Calculated properties

We ran PBEsol on a film, in (0001) orientation, of Co$_{2}$AlGe$_{2}$ (about 9 Å thick (on the ordered crystal's own axes), with Ga for the outermost Ge) and found that its E$_{vac}$ − E$_{F}$ is 4.80 eV.

When the (110) surface of Mg3Y4Ru2 (P2/m) (10.2 Å film) is calculated with r2SCAN, the E$_{vac}$ − E$_{F}$ is 3.14 eV.